Formula	Symmetry	Case	Functional	Remark	Result
Al3In2PAs4	I-4m2, No. 119	Ge on the As site (GeAs) (site 1 of 2), 1 in 12	r2SCAN+SOC	doubtful: it includes the strain energy of another functional's geometry	substitution energy E_sub 1.79 eV
Al4Cu3Mn	P4/mmm, No. 123	neutral vacancy on the Al sublattice (VAl) (14-fold site), 32-atom cell	TM	-	density of electronic states g(E) within roughly 0.4 eV on either side of the Fermi level 0.335 states/eV per atom; near-EF spin polarization -4.45 %; total magnetic moment per cell 10.97 μB; max. atomic spin moment ms 2.740 μB
CsSnSb	C2/m	neutral Sn vacancy, 36-atom cell	BEEF-vdW	-	density of electronic states g(E) within roughly 0.4 eV on either side of the Fermi level 0.305 states/eV per atom
Al2ZnAu2	Pmmn, No. 59	-	r2SCAN meta-GGA	-	average volume per atom 17.2 Å3/atom
In3AlS4	Pm, No. 6	-	HSE06 hybrid DFT	-	calculated energy band gap 2.07 eV
GaNi2Zr	-	(110) thin film, about 8 Å thick	HSE03	-	density of electronic states g(E) within roughly 0.2 eV on either side of the Fermi level 0.421 states/eV per atom
Chevrel-phase SnMo6Se8	-	neutral vacancy on the Mo sublattice (VMo), 30-atom cell, from the pure elements	DFT (PBEsol)	-	defect formation energy 2.33 eV
Sn5As4P	I4/mmm, No. 139	(100) surface plane, 6.0 Å film	HSE06 hybrid DFT	-	calculated energy band gap 0.00 eV
Ir2Ta	Cmmm, No. 65	(010) surface plane, 18.0 Å film	BLYP	-	electron work function 4.14 eV
Ti3V2N4	C2/m	(001) surface, 12.4 Å film	r2SCAN+D3(BJ)-ATM	-	electron work function 3.83 eV
NbRu2NiAl2	Amm2	(010) surface, 6.3 Å film	vdW-DF3-opt1	-	density of electronic states g(E) within roughly 0.2 eV on either side of the Fermi level 0.726 states/eV per atom
AlZr3N2	P6_3/mmc, No. 194	C on the N site (CN), 1 in 12	SevenNet-0 (machine-learned potential)	-	substitution energy E_sub 1.26 eV
GaIn7Se6S2	P3m1, No. 156	neutral S interstitial (S_i), 48-atom cell	r2SCAN+D4	-	calculated width of the largest electronic gap close to EF 1.054 eV; calculated ε(lowest unoccupied) − ε(highest occupied) 1.054 eV
Pd6YCa	P4/mmm, No. 123	neutral vacancy on the Y sublattice (VY), 32-atom cell	SCAN+rVV10	-	density of electronic states g(E) within roughly 0.4 eV on either side of the Fermi level 0.772 states/eV per atom
Ca8Y	I4/mmm	(001) surface, 10.9 Å film	DFT (PBEsol)	-	electron work function 2.78 eV
BiHg4Ba4K4Sb3	P-43m, No. 215	-	r2SCAN meta-GGA	-	directionally averaged hole effective mass (harmonic mean) 0.337 m_0; excess enthalpy over a mechanical mixture of F-43m KBaHgBi and F-43m KBaHgSb 0.101 meV atom⁻¹